DFT results

intermetallic Y₃IrAu₂In₃ (space group P6̄2m) | r2SCAN | unscreened plasma energy of free electrons 3.61 eV | least unscreened plasma energy over polarisations 2.76 eV | lowest plasmon 12.75 eV | sunlight absorbed by an opaque piece 47 % | daylight through a 10 nm film 23 % | width of hyperbolic range 0.00 eV